DFT results

With r²SCAN, we obtain for Ba3Sr3Zn2 [Immm] a V/N of 45.3 Å^3/atom.

With HSE06, we obtain for Ba3Li2Zn [P4/mmm, #123] a calculated bandgap of 0.00 eV.